Calculated properties

Ta2C (space group P63mc), temperature: 1600 by PET-MAD corrected by r2SCAN, by classical dynamics at 300 K => linear thermal expansivity at 300 K by molecular dynamics using an interatomic potential corrected by density functional theory 5.9 ppm/K
AgNpO4 (space group Cmmm), temperature: 1000 by PET-OMat corrected by r2SCAN, by classical dynamics at 300 K => linear thermal expansivity at 300 K by molecular dynamics using an interatomic potential corrected by density functional theory 13.5 ppm/K
Cs11Sb3O13 (space group P-1), temperature: 1200 by PET-MAD corrected by r2SCAN, by classical dynamics at 300 K => linear thermal expansivity at 300 K by molecular dynamics using an interatomic potential corrected by density functional theory 30.2 ppm/K
orthorhombic Pa3AsN4 (space group Cmcm), temperature: 1600 by PET-MAD corrected by r2SCAN, by classical dynamics at 300 K => linear thermal expansivity at 300 K by molecular dynamics using an interatomic potential corrected by density functional theory 7.1 ppm/K
Zr3O3N2 (space group P-1), temperature: 1200 by PET-MAD corrected by r2SCAN, by classical dynamics at 300 K => linear thermal expansivity at 300 K by molecular dynamics using an interatomic potential corrected by density functional theory 7.5 ppm/K
alpha-ThSi2-type LaSi2, temperature: 1200 by PET-MAD corrected by r2SCAN, by classical dynamics at 300 K => linear thermal expansivity at 300 K by molecular dynamics using an interatomic potential corrected by density functional theory 14.3 ppm/K